Crystal; System; Method; Remark; Hopping barrier to a neighbouring vacant Ni site [eV]
P on Ni's site in amorphous Ni60Nb40; mean over sites; r²SCAN; "not checked against measurements; a learned potential made the glass; only 2 sites gave a value; sites were chosen for an easy hop of the host's atom"; 0.25